formula	space group	system	functional	remark	result
bixbyite In2O3	Ia-3	Al on In's site, S6-symmetric In site, charge +2, no free-carrier scattering, 1e20 defects/cm³	PBEsol (partly with r2SCAN force constants) + T-matrix and Boltzmann transport	the same calculation in r2SCAN missed its lab check on dopants that give free carriers; the defect's scattering is probably a little low; rough, as an atom is too loosely held to be harmonic	lattice thermal conductivity at 300 K (with only the defect's force-constant change) 9.19 W/(m K)
amorphous SiO2 with 4.1 OH per nm²	-	reaction O-H* + (O)2AlEt* → (O)3Al* + C2H6 (later ligand exchange; following O-H* + AlEt3 → O-AlEt2* + C2H6 and then O-H* + O-AlEt2* → (O)2AlEt* + C2H6; the grafted Al is bonded to two O of the surface), 1.45 nm² cell	r2SCAN+rVV10	one patch of a glass that a learned potential made	zero-point correction to the activation barrier -0.10 eV
amorphous InGaZnO_x (In/Ga/Zn molar ratio 3/1/1)	-	In atom (bonded to 5 O; 3.68 Å from the defect) at an O vacancy (charge 0; the missing O was bonded to 2 In and 2 Zn; nearest metals In at 1.8 Å, Zn at 2.0 Å, Zn at 2.1 Å, In at 2.4 Å and Zn at 3.2 Å)	LAK on r2SCAN geometries	such values missed their lab check, which had only other elements; a learned potential made the glass	quadrupole coupling C_Q of ¹¹⁵In 155 MHz
reaction Co(EtCp)2* → Co(cyclo[C(CHCH3)CHCHCHCH])(EtCp)* + H* on Co(0001)	-	-	harmonic transition-state theory on RPBE//rev-vdW-DF2	-	log10 of the backward rate constant in s⁻¹ (300 °C, per site at unit coverages) 13.1; log10 of the reaction probability per collision from the gas (300 °C) -16.7